First-principles data

At the r2SCAN+rVV10 level, a top Al atom (originally bonded to 3 F and 3 O) carrying 1 H (the surface has 1 F fewer) on (0001) surface of fluorinated α-Al2O3, 10.2 F atoms/nm² (on a reconstructed surface, cell area 1.37 nm²) (remark: a state may be metastable; the starting site has a lower form; the surface has many rebuilt forms, and lower ones may exist) shows a Bader charge of the Al atom of 2.53 e, an outward displacement of the Al atom of 0.06 Å, a length of the Al atom's shortest bond to the surface of 1.91 Å and a number of the Al atom's remaining bonds to the surface of 5.
At the r2SCAN+rVV10 level, the added Al atom (originally bonded to 5 F) carrying 1 Me2amd (the surface has 1 F fewer; Me2amd = N,N'-dimethylacetamidinate) on AlF3/α-AlF3(01-12) with one AlF3 unit added (A = 1.92 nm² per surface cell) (remark: a state may be metastable) shows a Bader charge of the Al atom of 2.60 e, a total Bader charge of the ligands of -0.74 e, an outward displacement of the Al atom of 0.47 Å, a length of the Al atom's shortest bond to the surface of 1.74 Å and a number of the Al atom's remaining bonds to the surface of 2.